DFT results

AgSeO2F (space group P21/m, No. 11), in the NaSeO2F lattice by HSE06 → mean NN distance 1.845 Å, average Ag-site bond length (7 nearest neighbors) 2.554 Å